First-principles data

compound, symmetry, functional, overall uniaxial spin fraction at the conduction band minimum in r²SCAN [%], valley splitting at the valence band maximum (r2SCAN) [meV]
Bi2Sb2C3H6Te5Cl2, P1, r2SCAN with spin-orbit coupling, 51, 0.000
ordered Hg0.5Cd0.5Te, I-42d, r2SCAN with spin-orbit coupling, 50, 0.000